DFT results

Task: estimate the DFT (r2SCAN) result for the Zr-Ni-Be compound ZrNiBe₂ (space group R3̄m).
Answer: B0 140 GPa

Q: What does DFT (r2SCAN) give for Gd2Au3Bi3 (space group Imm2)?
A: The B0 is 63 GPa.

Q: What does DFT (PBE) give for Hf2Al4C5 (space group R-3m)?
A: The B0 is 187 GPa.

Q: What does r2SCAN+rVV10 give for the Ra-Ba-Pb compound RaBaPb (space group Pnma)?
A: The B0 is 21 GPa.

Q: What does DFT (r2SCAN) give for WReB2 (space group Amm2)?
A: The B0 is 364 GPa.

Q: What does r2SCAN+rVV10 give for uranium trioxide (UO₃) (space group P1̄)?
A: The B0 is 66 GPa.

Task: estimate the r2SCAN+U result for CuFe₃O₆ (copper iron oxide) (space group R3).
Answer: B0 210 GPa

Task: estimate the DFT (r2SCAN) result for ScMgAg (space group P4/mmm).
Answer: B0 65 GPa

Q: What does DFT (PBE) give for Ni₃O₆P (space group P3̄m1)?
A: The B0 is 156 GPa.

Task: estimate the r2SCAN+rVV10 result for K2Ga3 (space group I4/mmm).
Answer: B0 28 GPa

Task: estimate the r2SCAN+rVV10 result for NaBaAg₂Te₄ (sodium barium silver telluride) (space group P4mm).
Answer: B0 36 GPa

Task: estimate the DFT (r2SCAN) result for MgW₃N₆ (magnesium tungsten nitride) (space group P6₃/mmc).
Answer: B0 326 GPa

Task: estimate the DFT (r2SCAN) result for the Sc-Ni-Pd-Al compound Sc₃Ni₂PdAl₃ (space group P6̄2m).
Answer: B0 116 GPa

Q: What does DFT (r2SCAN) give for Ba3Y4O9 (space group R32)?
A: The B0 is 110 GPa.

Q: What does DFT (r2SCAN) give for Y3Au4In2 (space group Amm2)?
A: The B0 is 95 GPa.

Q: What does DFT (r2SCAN) give for CaSiB₃ (space group P4/mbm)?
A: The B0 is 124 GPa.

Task: estimate the DFT (r2SCAN) result for W3Re4B3 (space group P63mc).
Answer: B0 365 GPa

Task: estimate the DFT (r2SCAN) result for YbYGa4 (space group P6/mmm).
Answer: B0 69 GPa

Task: estimate the r2SCAN+rVV10 result for monoclinic NaSbS2 (space group C2/c).
Answer: B0 30 GPa

Task: estimate the DFT (PBE) result for Sc₂SnS (scandium tin sulfide) (space group R3̄m).
Answer: B0 79 GPa

Task: estimate the DFT (r2SCAN) result for EuCo2Si2 (space group I4/mmm).
Answer: B0 113 GPa

Task: estimate the DFT (r2SCAN) result for Cu₂ZrCl₆ (copper zirconium chloride) (space group R3̄).
Answer: B0 17 GPa

Task: estimate the r2SCAN+rVV10 result for TlCoMn3O8 (space group R-3m).
Answer: B0 65 GPa

Experimentally, KVO3 (Pbcm) has a bulk modulus of 84.7 GPa (single crystal, linear P-V fit, diamond-anvil single-crystal XRD).
Q: What does DFT (r2SCAN) give for potassium metavanadate (KVO₃) (space group Pbcm)?
A: The B0 is 33 GPa.